DFT results

SrCaGaTaO6 [I-4] was studied in DFT-LDA (remark: doubtful: the cell and its end members may not have kept one structure), where its Sr₂GaTaO₆–Ca₂GaTaO₆ mixing energy (I4/m endmembers as reference) equals 4.180 meV atom⁻¹.